Crystal, Method, Remark, Energy of the top of the valence band relative to the vacuum level [eV], Conduction band edge position with respect to the vacuum level [eV]
"Ge(100)-(2×1), with one OH and one H on each dimer, and every OH on the same side of the row", HSE06//r²SCAN+rVV10, "a thin slab's edges, which may be those of its other face", -5.27, -3.58